Computed values

compound; system; functional; remark; average formation energy per adsorbate at a coverage of 4.2 nm⁻², relative to gas-phase CH4, NH3 and H2 [eV]
(CH3)3CN adsorbed on Si-terminated tetragonal MoSi2(112); slab area 1.65 × 10⁻¹⁴ cm² per cell; optB88-vdW//rev-vdW-DF2; "not checked against measurements; the surface itself rearranges"; 2.53